Calculated properties

HSE06 ΔSCF on r²SCAN+rVV10 geometries run on bare Cu2O(111), surface Cu atom (bonded to O, and to O of the adsorbate; 0.6 Å below the adsorbate-free surface's top heavy atom; one of 2 alike) beside reacted hexafluoroacetylacetone (enol) (split into C5HF6O2 (on Cu) and H (on O)), coverage 0.81 per nm² (remark: its lab check passed, but had no case like this; another termination may be more stable; the surface is metastable, as it has a lower form; includes a rearrangement of the slab; other products may be lower; less sure for a transition metal in a compound) finished: binding energy offset of the copper 2p3/2 photoemission peak from the substrate's own peak = 0.30 eV